We ran hybrid DFT (HSE06) on a (010)-oriented Mg₂Y₃Au₃In surface [Amm2] (19.5 Å film) and found that its D(E) averaged from about 0.2 eV below to about 0.2 eV above E_F is 0.617 states/eV per atom. We ran r2SCAN+SOC on the (110) surface of Ta5W [P4/mmm] (9.2 Å film) (remark: doubtful) and found that its D(E) averaged from about 0.2 eV below to about 0.2 eV above E_F is 0.957 states/eV per atom.